crystal, space group, method, result
Zr3Pd2Cu, "P4/mmm, #123", DFT (r2SCAN), closest Zr–Cu contact distance 2.84 Å; closest Zr–Pd contact distance 2.88 Å
V3Ru2Pt3, Immm, DFT (r2SCAN), closest V–Ru contact distance 2.51 Å; closest V–Pt contact distance 2.67 Å; Pt–Pt nearest-neighbor distance 2.71 Å
Pd4AgTe, "P2_1/m, #11", DFT (r2SCAN), closest Pd–Te contact distance 2.59 Å; closest Pd–Ag contact distance 2.82 Å
Hf2NiCu3, "P4mm, #99", DFT (r2SCAN), closest Hf–Cu contact distance 2.61 Å; Cu–Cu nearest-neighbor distance 2.62 Å; closest Ni–Cu contact distance 2.65 Å; closest Hf–Ni contact distance 2.66 Å
TiNi6Zn3, "P2_1/m, #11", DFT (r2SCAN), closest Ti–Ni contact distance 2.43 Å; closest Ni–Zn contact distance 2.44 Å; Ni–Ni nearest-neighbor distance 2.48 Å
Lu2NCl3, "C2/m, #12", r2SCAN+rVV10, closest Lu–N contact distance 2.17 Å; closest Lu–Cl contact distance 2.68 Å
RbBiNiCl6, "P312, #149", r2SCAN+U+rVV10, closest Ni–Cl contact distance 2.43 Å; closest Bi–Cl contact distance 2.71 Å; closest Rb–Cl contact distance 3.23 Å
Cs2KTlBi2, "Ibam, #72", r2SCAN+rVV10, closest Tl–Bi contact distance 3.08 Å; closest K–Bi contact distance 3.53 Å; closest Cs–Bi contact distance 3.83 Å
C12H13B2N, "P-1, #2", r2SCAN+rVV10, closest C–H contact distance 1.08 Å; closest H–B contact distance 1.20 Å; closest C–N contact distance 1.35 Å; C–C nearest-neighbor distance 1.37 Å
FeF3·9H2O, "R3, #146", r2SCAN+U+rVV10, closest O–H contact distance 0.99 Å; closest H–F contact distance 1.53 Å; closest Fe–O contact distance 2.00 Å
YPd8Al4, "I4/mmm, #139", DFT (r2SCAN), closest Pd–Al contact distance 2.57 Å; closest Y–Pd contact distance 2.94 Å
NaCuInBr6, "C2, #5", r2SCAN+rVV10, closest Cu–Br contact distance 2.43 Å; closest In–Br contact distance 2.64 Å; closest Na–Br contact distance 2.92 Å